DFT results

MnPd$_{14}$Cu [P4/mmm] / LDA / density of states within about 0.4 eV of the Fermi level 1.429 states/eV per atom / spin polarisation near the Fermi level 5.73 % / largest spin moment on one atom 3.967 μB
MgIn$_{12}$Sn$_{3}$ [P4/mmm] / LDA / density of states within about 0.4 eV of the Fermi level 0.429 states/eV per atom
SrPd3CuB [P6/mmm] / PBEsol / density of states within about 0.4 eV of the Fermi level 0.285 states/eV per atom
YRhInGa$_{4}$ [P4/mmm] / PBEsol / density of states within about 0.4 eV of the Fermi level 0.297 states/eV per atom